DFT results

formula & symmetry & case & functional & remark & result \\
\hline
a-Al$_2$O$_3$/a-InGaZn$_4$O$_7$ stack & - & O atom (bonded to 2 Al at 1.78 to 1.81 Å and 1 Zn at 2.20 Å; 4.1 Å from the defect's centre; 0.6 Å into the amorphous Al2O3 from the interface) at an O vacancy with 2 N in place of 2 O beside it (charge +3; spin moment 1 μB; 1.3 Å into the amorphous Al2O3 from the interface) in a stack & PBEsol ΔSCF on HSE06 geometries & atoms' shifts narrowly missed their lab check; one small model of the interface; includes a wider rearrangement of the stack; atoms move off their sites; includes this model's interface dipole & initial-state part of the O 1s shift (relative to the mean line inside the amorphous InGaZn4O7 without the defect) 0.05 eV; final-state (screening) part of the O 1s shift (relative to the mean line inside the amorphous InGaZn4O7 without the defect) 0.78 eV \\
clean Si(111)-2×2 with adatoms & - & band of the scissor of SiH2 bonded to two Si (one mode per cell) at the reacting site after the step Si2H6(g) → Si2H5* + H* (at an adatom and the nearest rest atom (bare Si and bare Si)), 1.5 nm² cell & GGA-PBEsol & not checked against measurements; the product may have lower forms; rough, from few k-points & infrared intensity (per cell, summed over both in-plane directions) 7.8 km/mol \\
amorphous InGaZnO$_4$ with a low mass density of 4.75 g cm⁻³ & - & O atom (neighbours Zn at 2.06 Å (which has 4 O), In at 2.07 Å (4 O), In at 2.09 Å (5 O)), no defects, quench #4, broadening = 1 eV, energy calibrated to expt. ZnO peak & LAK with a full core hole on r2SCAN geometries & not checked against measurements; a learned potential made the glass & peak cross-section of the O K-edge absorption (1st of 3 peaks) 0.87 Mb; peak cross-section of the O K-edge absorption (2nd of 3 peaks) 0.60 Mb; peak cross-section of the O K-edge absorption (3rd of 3 peaks) 0.50 Mb \\
am-HfO$_2$ with a surface OH concentration of 6.7 per nm² & - & N atom (in C8H25N4Sn; bonded to 2 C and Sn; accepting an H bond from O) of reacted Sn(NMe2)4 (turned into C8H25N4Sn (with H from the slab, on Hf and O)), surface concentration Γ = 0.84 nm⁻² & r2SCAN on r2SCAN+rVV10 geometries & one small patch, and a learned potential made the glass; other products may be lower & Bader charge of N (ground state) -1.25 e; Bader charge of N (with the core hole, counting its charge) -1.19 e; adsorbate's gain of Bader electrons with the core hole (which overstates the charge transfer) 0.16 \\
bare RuAl(110) & - & C atom (in C8H10O2Ru; bonded to 2 H, C and Ru; one of 2 alike) of reacted tricarbonyl(2,3-dimethylbutadiene)ruthenium (split into C8H10O2Ru (on Al and Ru) and CO (on Ru)), coverage 1.00 per nm² & r2SCAN ΔSCF on r2SCAN+rVV10 geometries & not checked against measurements; other products may be lower & initial-state part of the C 1s shift (relative to C bonded to 2 H, C and Ru in gaseous Ru(dmbd)(CO)3, after adding the adsorbate-free surface's work function) 0.34 eV \\
shorted FeCAP made of (001)-oriented Pca21 Hf$_{0.5}$Zr$_{0.5}$O$_2$ and Mo(110) electrodes & - & 8 cation planes thick, ordered alloy, bcc Mo strained to fit the film, abrupt single-domain model, polarization counted from cubic fluorite, with 1 O added for each outermost cation at its top interface, polarized toward the top interface & r2SCAN+rVV10 & not checked against measurements & shift of the top interface's electron barrier from the stoichiometric interface's 0.14 eV \\
(101) surface of α-cristobalite SiO$_2$ with a single-silanol density of 4.9 nm⁻² & - & F atom (bonded to O of the surface) of reacted F2 (split into F (on Si) and FHO (with OH from the slab, with no bond to the surface)), surface concentration Γ = 0.61 nm⁻² & r2SCAN+rVV10 & other products may be lower & bond length F-O (to the surface) 1.43 Å; height above the adsorbate-free surface's top heavy atom 2.2 Å \\
alpha-Al$_2$O$_3$ & - & W$_\text{i}$ center, lowest-energy configuration for each charge state & HSE & the supercell may bias an open shell's anisotropy; not checked against measurements & change in formation energy at a hydrostatic volume change of -1.5% (charge +2, Fermi level at the valence band top) 517 meV; change in formation energy at a hydrostatic volume change of +1.5% (charge +2, Fermi level at the valence band top) -506 meV; change in formation energy at -2% biaxial strain in the (001) plane (charge +2, Fermi level at the valence band top) 1105 meV; change in formation energy at +2% biaxial strain in the (001) plane (charge +2, Fermi level at the valence band top) -624 meV; change in formation energy at -1% strain under uniaxial stress along [100] in the most favourable orientation (charge +2, Fermi level at the valence band top) 190 meV; change in formation energy at +1% strain under uniaxial stress along [100] in the most favourable orientation (charge +2, Fermi level at the valence band top) -117 meV \\
H$_2$_ads → 2 H_ads on Ir(111) (preadsorbed acac, 3.1 nm⁻²) & - & 1.61 nm² cell, acac: acetylacetonate & harmonic transition-state theory on RPBE//rev-vdW-DF2 & the layer has a lower arrangement that the search missed; the search may have missed a lower arrangement of the layer; no saddle, as the path falls straight to the products & log10 of the reaction probability per collision from the gas (300 °C, if the layer doesn't block it) -4.4 \\
cubic Mo & Im$\bar{3}$m & unsupported nanowire of diameter 0.6 nm with its axis along [110], made, 8 atoms per unit cell, T = 300 K, transport along the wire axis & r²SCAN & not checked against measurements; magnetic here, unlike the bulk, perhaps spuriously; functionals differ widely on its moments; another spin state competes; the k-mesh may miscount a channel & ballistic conductance (Fermi level shifted by -0.2 eV) 3.70 G₀; ballistic conductance (Fermi level shifted by -0.1 eV) 2.05 G₀; ballistic conductance (Fermi level shifted by +0.1 eV) 1.94 G₀; ballistic conductance (Fermi level shifted by +0.2 eV) 2.78 G₀ \\
EtSH adsorbed on amorphous Si3N4 with 4.3 NH2 and 4.3 NH per nm² & - & molecular adsorption, coverage 0.86 nm⁻² & ωB97M-V//r2SCAN+rVV10 & not checked against measurements; one small patch, and a learned potential made the glass; the surface is metastable, as it has a lower form & adsorption energy (negative if bound) -0.65 eV \\
HfZrO4 & Pc & Ta on Hf's site, an ordered alloy, in its lowest form at each charge & HSE & the supercell may bias an open shell's anisotropy; not checked against measurements & slope of the formation energy with tensile biaxial strain in the (001) plane (charge 0) 42 meV/%; slope of the formation energy with tensile strain under uniaxial stress along [100] (charge 0) 18 meV/% \\
Pca2₁ HfO$_2$ with 3.12% Ca on cation sites, compensated by vacancies on 1.56% of O sites & - & biaxially strained (-3%) (001) film, single Hf$_{31}$CaO$_{63}$ SQS, coherent polarization reversal by exchange of the polar and nonpolar spacer layers & HSE06 on r2SCAN+rVV10 geometries & not checked against measurements & switching barrier 76.1 meV per formula unit \\
Pca2₁ ZrO$_2$ with 18.8% Fe on cation sites, compensated by vacancies on 4.69% of O sites & - & fully relaxed, single Zr$_{26}$Fe$_6$O$_{61}$ SQS & HSE & not checked against measurements & theoretical band gap (counting any defect levels) 3.36 eV \\
cubic Cd1 S1 & F$\bar{4}$3m & (110) APB with an in-plane rigid-body translation, with an in-plane translation away from the ideal structure & HSE06 on r2SCAN geometries & not checked against measurements & fault energy 335 mJ/m² \\
ZnO (space group P63mc) with 1.39% Mg occupancy of the Zn sites (5.9×10²⁰ Mg atoms per cm³) & - & periodic neutral impurities, r2SCAN lattice of the undoped host, spin-orbit coupling neglected & TASK on r2SCAN geometries & the same calculation in HSE06 missed its lab check & theoretical change in the band gap on doping (between the host-like band edges) 0.040 eV \\